Q: What does PET-OMat-S (machine-learned potential) give for cubic niobium carbide (under an applied pressure of 10 GPa)?
A: The relative enthalpy ΔH (vs. zincblende) is -722.7 meV per atom.